Computed values

FeNi$_4$ (Immm) by r²SCAN+SOC => anisotropy constant K 0.085 MJ/m³, MAE 0.0057 meV per magnetic atom; vs measured: FeNi4 (Fm-3m): magnetic anisotropy constant 0.00015 MJ/m³ (K1)
Hf$_2$VFe$_5$B$_2$ (P4/mbm) by r²SCAN+SOC => anisotropy constant K 0.055 MJ/m³, MAE 0.0077 meV per magnetic atom
FeAl$_5$ (I4/mcm) by r²SCAN+SOC => anisotropy constant K 0.024 MJ/m³, MAE 0.014 meV per magnetic atom
TiNi$_{12}$Al$_3$ (P4/mmm) by r²SCAN+SOC => anisotropy constant K -0.071 MJ/m³, MAE -0.0071 meV per magnetic atom
La$_2$Ni$_{16}$Cu (R3m) by r²SCAN+SOC => anisotropy constant K 0.68 MJ/m³, MAE 0.064 meV per magnetic atom, anisotropy field 4.6 T, hardness parameter κ 2.47, theoretical limit of the magnetic energy product (BH)_max 28 kJ/m³
ZrMnPd14 (P4/mmm) by r²SCAN+SOC => anisotropy constant K -0.0029 MJ/m³, MAE -0.0044 meV per magnetic atom
CrMnPd$_{14}$ (P4/mmm) by r²SCAN+SOC => anisotropy constant K -0.22 MJ/m³, MAE -0.16 meV per magnetic atom
YZrMn$_4$Ge$_4$ (P4/mmm) by r²SCAN+SOC => anisotropy constant K 0.42 MJ/m³, MAE 0.11 meV per magnetic atom
MoMnIr$_6$ (P4/mmm) by r²SCAN+SOC => anisotropy constant K 0.27 MJ/m³, MAE 0.19 meV per magnetic atom
Mg$_2$Co$_5$PtB$_2$ (P4/mbm) by r²SCAN+SOC => anisotropy constant K 6.56 MJ/m³, MAE 0.92 meV per magnetic atom, anisotropy field 37 T, hardness parameter κ 6.48, theoretical limit of the magnetic energy product (BH)_max 39 kJ/m³
Cr$_2$RuIr$_9$ (P4/mmm) by r²SCAN+SOC => anisotropy constant K 0.37 MJ/m³, MAE 0.19 meV per magnetic atom
Ta$_2$Mn$_3$Sn (P6$_3$/mmc) by r²SCAN+SOC => anisotropy constant K 0.92 MJ/m³, MAE 0.18 meV per magnetic atom
Nb$_2$Fe$_3$Ge (R-3m) by r²SCAN+SOC => anisotropy constant K 0.62 MJ/m³, MAE 0.11 meV per magnetic atom
FeRu$_3$Ga$_2$ (P4/mmm) by r²SCAN+SOC => anisotropy constant K 0.29 MJ/m³, MAE 0.14 meV per magnetic atom
TiTaPd$_6$ (P4/mmm) by r²SCAN+SOC => anisotropy constant K 1.12 MJ/m³, MAE 0.84 meV per magnetic atom
Ca$_2$Co(CN)$_2$ (Ibam) by r²SCAN+SOC => anisotropy constant K 0.0054 MJ/m³, MAE 0.0059 meV per magnetic atom
Mn$_2$Co (Cmcm) by r²SCAN+SOC => anisotropy constant K 0.52 MJ/m³, MAE 0.041 meV per magnetic atom
NiPd8Cu2 (C2/m) by r²SCAN+SOC => anisotropy constant K 0.42 MJ/m³, MAE 0.40 meV per magnetic atom, anisotropy field 4.5 T, hardness parameter κ 3.09, theoretical limit of the magnetic energy product (BH)_max 11 kJ/m³
VFeAl (I4mm) by r²SCAN+SOC => anisotropy constant K 0.22 MJ/m³, MAE 0.027 meV per magnetic atom, anisotropy field 2.5 T, hardness parameter κ 2.36, theoretical limit of the magnetic energy product (BH)_max 10 kJ/m³
Ti2Fe2Rh2InGa (P-4m2) by r²SCAN+SOC => anisotropy constant K -0.14 MJ/m³, MAE -0.049 meV per magnetic atom
FeCo$_2$Pt$_6$ (C2/m) by r²SCAN+SOC => anisotropy constant K 4.08 MJ/m³, MAE 1.1 meV per magnetic atom, anisotropy field 12 T, hardness parameter κ 2.63, theoretical limit of the magnetic energy product (BH)_max 148 kJ/m³
V$_6$NS$_2$ (C2/m) by r²SCAN+SOC => anisotropy constant K 0.012 MJ/m³, MAE 0.0019 meV per magnetic atom
Fe$_3$B (triiron boride) (Cmcm) by r²SCAN+SOC => anisotropy constant K 0.25 MJ/m³, MAE 0.021 meV per magnetic atom, anisotropy field 0.30 T, hardness parameter κ 0.26, theoretical limit of the magnetic energy product (BH)_max 436 kJ/m³; vs measured: Fe3B (phase not stated): magnetic anisotropy constant -0.3 MJ/m³ (298 K)
VNi9Zn2 (P4/mmm) by r²SCAN+SOC => anisotropy constant K 0.11 MJ/m³, MAE 0.022 meV per magnetic atom, anisotropy field 1.3 T, hardness parameter κ 1.73, theoretical limit of the magnetic energy product (BH)_max 9 kJ/m³